First-principles data

formula, symmetry, case, functional, remark, cell spin magnetic moment [μ_B], maximum local spin moment [μ_B]
ordered Hg₀.₅Zn₀.₅Se₀.₅Te₀.₅, "R3m, No. 160", "Bi_{Te}, 1 out of 7", LAK, doubtful, 0.250, 0.093